[rev-vdW-DF2] hexagonal Pb2SiC (P-6m2): electronic density of states near the Fermi level (within about 0.2 eV) = 0.692 states/eV per atom
[revPBE] hexagonal Pb3Si (P63mc): electronic density of states near the Fermi level (within about 0.2 eV) = 0.327 states/eV per atom
[PBEsol] tetragonal Ti3Zn5 (P4/mmm): electronic density of states near the Fermi level (within about 0.2 eV) = 0.799 states/eV per atom, spin polarisation near the Fermi level = -9.06 %
[PBE] tetragonal PtPd3CuAl3 (P4mm), -3.6% equibiaxial strain in (100), other strain components zero: electronic density of states near the Fermi level (within about 0.2 eV) = 0.330 states/eV per atom, mean in-plane normal stress in the tension-positive convention = -14.33 GPa
[PBEsol] tetragonal Cu2Co3Ni3 (P4mm): electronic density of states near the Fermi level (within about 0.2 eV) = 1.202 states/eV per atom, spin polarisation near the Fermi level = -70.31 %, largest local magnetic moment (spin contribution) = 1.671 Bohr magnetons
[GFN1-xTB (tight binding)] trigonal CSi3 (P3m1), uniaxially strained by -0.5% along [0001]: electronic density of states near the Fermi level (within about 0.2 eV) = 0.041 states/eV per atom, energy relative to the unstrained structure = 0.257 meV per atom, longitudinal stress in uniaxial tension (+) or compression (−) = -1.241 GPa
[r²SCAN+rVV10] rhombohedral ZrNbC2 (R-3m), keeping the TiNbC2 lattice: electronic density of states near the Fermi level (within about 0.2 eV) = 0.265 states/eV per atom, Fermi velocity averaged over the Fermi surface = 7.260 10⁵ m/s
[WC] NbW4 (Fmmm): electronic density of states near the Fermi level (within about 0.2 eV) = 0.416 states/eV per atom
[LDA] CuGaO2 (Cmc21) (remark: doubtful): electronic density of states near the Fermi level (within about 0.2 eV) = 0.167 states/eV per atom
[TPSS] monoclinic ReCoGe2 (P21), keeping the ReCoSi2 lattice: electronic density of states near the Fermi level (within about 0.2 eV) = 0.410 states/eV per atom
[rev-vdW-DF2] cubic Li2AuSn (F-43m), -2.4% biaxial strain parallel to (111): electronic density of states near the Fermi level (within about 0.2 eV) = 0.249 states/eV per atom, Fermi velocity averaged over the Fermi surface = 10.49 10⁵ m/s, energy relative to the unstrained structure = 8.622 meV per atom, mean in-plane normal stress in the tension-positive convention = -3.319 GPa
[PBEsol] orthorhombic VMnAl2B2 (Amm2): electronic density of states near the Fermi level (within about 0.2 eV) = 0.434 states/eV per atom, spin polarisation near the Fermi level = 31.64 %, largest local magnetic moment (spin contribution) = 0.780 Bohr magnetons
[PBE] monoclinic NiAl4 (C2/m), pressurized to 5 GPa: electronic density of states near the Fermi level (within about 0.2 eV) = 0.362 states/eV per atom
[LAK] trigonal Hf2MoN3 (P-3m1), +1.2% biaxial strain parallel to (0001): electronic density of states near the Fermi level (within about 0.2 eV) = 0.454 states/eV per atom
[PBEsol] monoclinic VW2Ge3Si3 (Cm), -3% biaxial strain parallel to (001): electronic density of states near the Fermi level (within about 0.2 eV) = 0.311 states/eV per atom, energy relative to the unstrained structure = 39.66 meV per atom, mean in-plane normal stress in the tension-positive convention = -16.20 GPa
[LDA] B2 ScAl (Pm-3m): electronic density of states near the Fermi level (within about 0.2 eV) = 0.376 states/eV per atom, Fermi velocity averaged over the Fermi surface = 4.511 10⁵ m/s, modulus of rigidity (Hill average) = 47.44 GPa, modulus of elasticity (Hill average) = 120.3 GPa, c11 = 104.8 GPa, c12 = 77.45 GPa
[LDA] orthorhombic Zr2TiVSi4 (Pmm2): electronic density of states near the Fermi level (within about 0.2 eV) = 0.515 states/eV per atom
[PBE] rhombohedral CdRuP2 (R3m) (remark: doubtful: the average over energy may be far from the value at the Fermi level itself, and can even change the other way): electronic density of states near the Fermi level (within about 0.2 eV) = 0.838 states/eV per atom
[PBE] cubic PbTiS3 (Pm-3m): electronic density of states near the Fermi level (within about 0.2 eV) = 0.301 states/eV per atom
[SCAN] hexagonal Sc6VTe2 (P-62m): electronic density of states near the Fermi level (within about 0.2 eV) = 0.657 states/eV per atom
[r2SCAN] Ba2SbTaO6 (P4/mmm): electronic density of states near the Fermi level (within about 0.2 eV) = 0.095 states/eV per atom
[AM05] monoclinic WTa3Si2Ge2 (Pm): electronic density of states near the Fermi level (within about 0.2 eV) = 0.444 states/eV per atom
[PBEsol] tetragonal TaNbN (P4/nmm), uniaxially strained by +0.8% along [110]: electronic density of states near the Fermi level (within about 0.2 eV) = 0.530 states/eV per atom, energy relative to the unstrained structure = 0.947 meV per atom, longitudinal stress in uniaxial tension (+) or compression (−) = 3.004 GPa
[PW91] rhombohedral CoNiGe2Si2 (R-3m), +2.25% shear deformation between [1-100] and [0001]: electronic density of states near the Fermi level (within about 0.2 eV) = 0.254 states/eV per atom, energy relative to the unstrained structure = 1.112 meV per atom, shear stress τ = 1.070 GPa